Computed values

Formula	Symmetry	System	experiment	Theory	Remark	E_vac − E_CBM [eV]
ordered In₀.₅Al₀.₅Se	C2/c	(0 0 1) face, 17.2 Å thick	-	TASK	-	3.35
W2MoS4Te2	-	sheet	-	HSE06	doubtful	3.21
Sb₂STe₂	P2/m	2D slab, 1L	-	r²SCAN+D3(BJ)	-	4.63
Pb2SnSe3	Cmmm	(010) surface, 9.1 Å film	-	HISS	-	3.66
InSbO₃	R3m	(11-20) face, 8.9 Å thick	-	PBEsol	-	4.15
BaN₆	P2₁/m	(0 1 0) face, 6.5 Å thick	-	PBEsol	-	1.37
MgInBr₃	Pnma	(0 1 0) face, 5.9 Å thick	-	SOGGA	-	2.86
Fr₂Pd₃Te₄	Fmmm	(1 1 0) face, 11.9 Å thick	-	r2SCAN	-	3.22
BaNiO2	Cmcm	(100) surface, 11.3 Å film	-	PBEsol	-	2.88
KNa2Sb	Fm-3m	(110) surface, 10.9 Å film	KNa2Sb (cubic, Fm-3m): electron affinity = 1 eV (p-type)	HSE06	-	2.37
Pb₄SnSe₅	C2/m	(1 0 0) face, 18.6 Å thick	-	r2SCAN	-	3.83
AlOCl	Pca21	sheet, 2 layers	-	HSE06+D3	-	3.32
AcTlSe₂	R-3m	(11-20) face, 9.0 Å thick	-	r2SCAN	-	2.18
Ga4Se3Te3	Cm	(010) surface, 6.1 Å film	-	r²SCAN+rVV10	-	4.02
In₂AlP₃	Cmc2₁	(1 1 0) face, 11.9 Å thick	-	r2SCAN	-	3.65
CaSn₂S₅	P-1	(0 1 0) face, 12.8 Å thick	-	HSE06	-	4.92
Al₂GaP₂As	Imm2	(0 1 0) face, 7.8 Å thick	-	PBEsol	-	4.37
KCaBiI₆	P312	(11-20) face, 11.8 Å thick	-	r2SCAN	-	4.26
NiTaO4	I41md	(110) surface, 7.0 Å film	-	r²SCAN+rVV10	-	7.19
ordered Mg₀.₅Hg₀.₅Te	I-42d	(1 1 0) face, 9.1 Å thick	-	N12	-	3.63
Sr₂SiF₈	C2/m	(0 0 1) face, 4.4 Å thick	-	HSE06	-	1.20
1T-Li₂NiO₂	-	(0001) face, 9.9 Å thick	-	PBEsol+U	-	0.40
ZnGaAsS	R3m	(11-20) face, 17.6 Å thick	-	PBEsol	-	3.89
La2GeI2	-	Br substituting for I in a sheet, 1 in 14	-	LDA	doubtful: the result may have an error that comes from the set-up or the analysis	4.85
BaMgBi₂	P4/nmm	(1 0 0) face, 4.7 Å thick	-	PBEsol	-	3.02
YAlO₃	-	(010) slab, approximately 11 Å thick, indexed in the unit cell of the ordered structure	-	PBEsol	-	2.45
Al₂BP₂As	I-4m2	(1 0 0) face, 3.6 Å thick	-	mBEEF	-	3.50
Ba₂MgF₆	I4/mmm	(1 0 0) face, 8.0 Å thick	-	r2SCAN	-	0.93
Mg₂ZnO₃	-	(001) slab, slab thickness ca. 13 Å, Miller indices {100} in the underlying cubic lattice, Hg substitution at the outermost Zn positions	-	HLE17	-	3.99
RbNaMgO2	-	(001) film, about 9 Å thick (on the ordered crystal's own axes), with Tl for the outermost Rb	-	HSEsol+SOC	-	1.75
ordered Mg₀.₅Zn₀.₅Te	Pnma	(1 0 0) face, 11.2 Å thick	-	r2SCAN	-	4.18
BaHo₂PdO₅	P4/mbm	(1 0 1) face, 4.3 Å thick	-	PBEsol	-	3.23